Computed values

monoclinic Cl6PaTi [C2/m] was studied in r2SCAN+U+rVV10, where its hole mass within layers equals 22 m_e, its hole density of states mass equals 17 m_e, its effective density of valence states at 300 K equals 1.8e+21 per cm³, its distance to the next valence band of its spin equals 0.32 eV and its distance to the valence top of the other spin equals 2.97 eV.
rhombohedral Ni3SiTa2 [R-3m] was studied in r²SCAN, where its colour CIELAB (L*) equals 77, its colour CIELAB (a*) equals 2, its colour CIELAB (b*) equals 1 and its colour CIELAB (C*) equals 3.